Calculated properties

LDA on r²SCAN+rVV10 geometries predicts that a free-standing HfO2 slab (parent phase: monoclinic P21/c, orientation: (-111), cation layers: 6) (bare, doped with 1 Ce for Hf per 44 Å² cell, dopants in the outermost cation layer) (remark: the same calculation in r2SCAN+rVV10 missed its lab check) has a segregation energy from the film's middle (negative if favorable) of -1.108 eV per Ce.

harmonic transition-state theory on RPBE//rev-vdW-DF2 gives the reaction Ru(C6H6)(chd)* → Ru(chd)* + C6H6* on Ru(0001) precovered with 10.1 H per nm² (1.59 nm² cell, chd: 1,3-cyclohexadiene) (remark: the search may have missed a lower arrangement of the layer; the path may rise further; any barrier to entering the layer is left out; only an estimate, as no saddle converged; may be too fast, as any rise to the separated fragments isn't counted) a log₁₀ of the reaction probability per gas-surface collision at 300 °C, without blocking by the layer of -19.2.